crystal & space group & method & result \\
\hline
TlBaScF6 & F-43m & r2SCAN0 & theoretical smallest valence-to-conduction band separation at the same k-point 8.05 eV; density 4.40 g/cm^3; energy above the lowest-energy combination of other phases 98 meV per atom \\
MnVS2 & R-3m & hybrid DFT (HSE06) & theoretical smallest valence-to-conduction band separation at the same k-point 1.78 eV \\